{"compound": "Ca2NI", "space_group": "No. 194", "system": "neutral missing N atom (VN), 32-atom simulation cell, with respect to the elemental phases", "method": "LDA", "remark": "doubtful: it includes the strain energy of another functional's geometry", "formation energy [eV]": 3.83}
{"compound": "MnRh2TeO8", "space_group": "P2/m", "system": "neutral O vacancy (next to 1 Mn, 1 Rh and 1 Te), 24-atom cell, from the pure elements", "method": "r²SCAN", "formation energy [eV]": 2.40}
{"compound": "GaMnMoN", "space_group": "No. 164", "system": "neutral Mo-on-Mn antisite defect (MoMn), 32-atom simulation cell, with respect to the elemental phases", "method": "r²SCAN", "remark": "doubtful: it includes the strain energy of another functional's geometry", "formation energy [eV]": 0.22}
{"compound": "Mn2SCl2", "space_group": "No. 12", "system": "neutral missing Mn atom (VMn), 30-atom simulation cell, with respect to the elemental phases", "method": "r²SCAN", "remark": "doubtful: it includes the strain energy of another functional's geometry", "formation energy [eV]": 3.19}